Calculated properties

DFT (PBE) gives trigonal Cu4 Na1 O1 S3 [P3m1, no. 156] a near-Fermi-level density of states (DOS, window half-width ≈ 0.4 eV) of 0.291 states/eV per atom. SCAN predicts that L10 PdPt [P4/mmm, no. 123] has a near-Fermi-level density of states (DOS, window half-width ≈ 0.4 eV) of 1.427 states/eV per atom, an orientationally averaged unscreened plasma frequency of 7.941 eV, an intraband plasma frequency ωp (E ∥ ab) of 8.127 eV, an ωp ∥ c of 7.557 eV, an orientation-averaged ρλ product of 4.216 10⁻¹⁶ Ω m² and a ρλ figure of merit for basal-plane transport of 4.107 10⁻¹⁶ Ω m². DFT (PBE) gives As at the Ge position in tetragonal ordered Sn0.5Ge0.5 [P4/nmm, no. 129] (1 in 16) a near-Fermi-level density of states (DOS, window half-width ≈ 0.4 eV) of 0.538 states/eV per atom. r2SCAN meta-GGA gives Ga at the Ir position in rutile IrO2 (1 in 8) a near-Fermi-level density of states (DOS, window half-width ≈ 0.4 eV) of 0.452 states/eV per atom.